Ga4P3N (space group Pm-3m, #221) by MACE-MPA-0 (machine-learned potential) => volume per atom 15.0 Å³/atom